First-principles data

(01-15)-oriented AlMg₂S₈Sc₃ surface (R-3m)
functional: r²SCAN
γ_surf: 0.8 J/m²

MgCdP4 (Pc), (10-2) surface
functional: r²SCAN
γ_surf: 0.7 J/m²

(001)-oriented Cs₇Cu₇O₁₆ surface (C2/m)
functional: r²SCAN+U
γ_surf: 0.2 J/m²

(210)-oriented Ba₄Nb₄O₂₄Pb₃Ti₄ surface (P-43m)
functional: r²SCAN
γ_surf: 1.2 J/m²

(021)-oriented LaSbSi surface (Cmcm)
functional: r²SCAN
γ_surf: 0.7 J/m²

(10-12)-oriented F₃P surface (P6₃mc)
functional: r²SCAN+rVV10
γ_surf: 0.1 J/m²

(001)-oriented As₂CdHgP₂ surface (P4₁)
functional: r²SCAN
remark: may be polar
γ_surf: 0.6 J/m²

(212)-oriented Al₂GaZn surface (P4/mmm)
functional: r²SCAN+rVV10
γ_surf: 0.9 J/m²

Sc6SiN4 (I4/mmm), (112) surface
functional: GGA-PBEsol
γ_surf: 1.3 J/m²

(0001)-oriented BNi₄Si surface (P-6), spin-unpolarized
functional: r²SCAN
γ_surf: 2.3 J/m²

(001)-oriented GeSiTe₃ surface (C2)
functional: r²SCAN
γ_surf: 0.0 J/m²

(001)-oriented As₃Hg₂P surface (P2₁)
functional: r²SCAN
γ_surf: 0.2 J/m²